Calculated properties

According to PBE0-D3(BJ)//ωB97X-D3(BJ), gaseous Ru(NMe2) (name: (dimethylamido)ruthenium) (remark: not checked against measurements; a ground state's spin is unsure) has a first adiabatic ionization energy of 6.66 eV.

According to B2GP-PLYP-D3(BJ)//ωB97X-D3(BJ), gaseous IrCl(OH) (name: chloro(hydroxo)iridium) (remark: not checked against measurements; a ground state's spin is unsure) has a first adiabatic ionization energy of 9.36 eV.

According to r2SCAN-D4//ωB97X-D3(BJ), gaseous AuF2 (name: gold difluoride) (remark: not checked against measurements) has a first adiabatic ionization energy of 11.90 eV and a vertical electron affinity of 3.74 eV.

According to B2GP-PLYP-D3(BJ)//ωB97X-D3(BJ), gaseous IrOCl3 (name: trichlorooxoiridium) (remark: not checked against measurements) has a first adiabatic ionization energy of 10.08 eV and a vertical electron affinity of 2.68 eV.

According to ωB97M-V//ωB97X-D3(BJ), gaseous ZnCl2(C2H4) (name: dichloro(ethylene)zinc) (remark: not checked against measurements; DFT may falsely share the charge between the ion's pieces) has an adiabatic ionization energy (cation is a weakly bound complex of fragments) of 9.85 eV.

At the r2SCAN-D4//ωB97X-D3(BJ) level, gaseous SO2 (name: sulfur dioxide) (remark: not checked against measurements) shows a first adiabatic ionization energy of 12.02 eV, a vertical electron affinity of 0.86 eV and a vertical electron detachment energy of the anion of 1.48 eV.

At the r2SCAN-D4//ωB97X-D3(BJ) level, gaseous ZnEtI (name: ethyliodozinc) (remark: not checked against measurements) shows a first adiabatic ionization energy of 8.91 eV and an adiabatic electron affinity (EA_a) of 0.52 eV.

According to B2GP-PLYP-D3(BJ)//ωB97X-D3(BJ), gaseous Ni(OH)(acac) (name: (acetylacetonato)(hydroxo)nickel) (remark: not checked against measurements; a ground state's spin is unsure) has a first adiabatic ionization energy of 8.59 eV.

According to ωB97M-V//ωB97X-D3(BJ), gaseous SF4Cl (name: chlorotetrafluorosulfur) has a first adiabatic ionization energy of 9.29 eV and an adiabatic electron affinity (EA_a) of 4.38 eV.

According to B2GP-PLYP-D3(BJ)//ωB97X-D3(BJ), gaseous IrO2Br2 (name: dibromodioxoiridium) (remark: not checked against measurements; spin-contaminated) has a first adiabatic ionization energy of 8.78 eV, a vertical electron affinity of 3.05 eV and an adiabatic electron affinity (EA_a) of 4.72 eV.

At the CCSD(T)//ωB97X-D3(BJ) level, gaseous AlH(NH2)2 (name: diamidohydridoaluminium) (remark: not checked against measurements) shows a first adiabatic ionization energy of 9.25 eV.

According to B2GP-PLYP-D3(BJ)//ωB97X-D3(BJ), gaseous GeF4(OH2) (name: aquatetrafluorogermanium) (remark: not checked against measurements; DFT may falsely share the charge between the ion's pieces) has an adiabatic ionization energy (cation is a weakly bound complex of fragments) of 11.86 eV.

According to PBE0-D3(BJ)//ωB97X-D3(BJ), gaseous SiFClBr (name: bromochlorofluorosilyl radical) has a first adiabatic ionization energy of 8.13 eV.

At the r2SCAN-D4//ωB97X-D3(BJ) level, gaseous PHBr2 (name: dibromophosphine) (remark: not checked against measurements) shows a first adiabatic ionization energy of 9.14 eV, a vertical electron affinity of 0.22 eV, an adiabatic electron affinity (EA_a) of 1.82 eV and a vertical electron detachment energy of the anion of 3.64 eV.

According to ωB97M-V//ωB97X-D3(BJ), gaseous AlI2 (name: aluminium diiodide) has a first adiabatic ionization energy of 7.15 eV.

According to CCSD(T)//ωB97X-D3(BJ), gaseous ZnEt2 (name: diethylzinc (DEZ)) (remark: not checked against measurements) has a first adiabatic ionization energy of 8.22 eV.

According to PBE0-D3(BJ)//ωB97X-D3(BJ), gaseous LaCl2Br (name: bromodichlorolanthanum) (remark: not checked against measurements) has a first adiabatic ionization energy of 9.60 eV, a vertical electron affinity of 1.45 eV, an adiabatic electron affinity (EA_a) of 1.50 eV and a vertical electron detachment energy of the anion of 1.66 eV.

According to B2GP-PLYP-D3(BJ)//ωB97X-D3(BJ), gaseous Co(C2H4) (name: (ethylene)cobalt) (remark: not checked against measurements; a ground state's spin is unsure) has a first adiabatic ionization energy of 5.40 eV, a vertical electron affinity of 0.35 eV, an adiabatic electron affinity (EA_a) of 0.43 eV and a vertical electron detachment energy of the anion of 0.43 eV.

At the ωB97M-V//ωB97X-D3(BJ) level, gaseous Co(CO)2(NO)(N2) (name: dicarbonyl(dinitrogen)(nitrosyl)cobalt) (remark: not checked against measurements; spin-contaminated) shows a first adiabatic ionization energy of 7.28 eV, a vertical electron affinity of 0.37 eV, an adiabatic EA (anion relaxes to weakly associated fragments) of 1.17 eV and a VDE (anion optimizes to a loose complex of fragments) of 2.01 eV.

According to CCSD(T)//ωB97X-D3(BJ), gaseous ZrO (name: zirconium monoxide) (remark: a ground state's spin is unsure) has a first adiabatic ionization energy of 6.89 eV.

At the ωB97M-V//ωB97X-D3(BJ) level, gaseous GeCl3(PMe3) (name: trichloro(trimethylphosphine)germanium) (remark: not checked against measurements) shows a first adiabatic ionization energy of 5.74 eV.

At the ωB97M-V//ωB97X-D3(BJ) level, gaseous HfCl3(OMe2) (name: trichloro(dimethyl ether)hafnium) (remark: not checked against measurements) shows a first adiabatic ionization energy of 5.58 eV.

At the B2GP-PLYP-D3(BJ)//ωB97X-D3(BJ) level, gaseous FeCp(CO)2 (name: dicarbonyl(cyclopentadienyl)iron) (remark: this method's mean absolute error is over its lab check's limit; spin-contaminated) shows a first adiabatic ionization energy of 7.51 eV.

According to PBE0-D3(BJ)//ωB97X-D3(BJ), gaseous AlH2(NMe2) (name: (dimethylamido)dihydridoaluminium) (remark: not checked against measurements) has a first adiabatic ionization energy of 7.99 eV.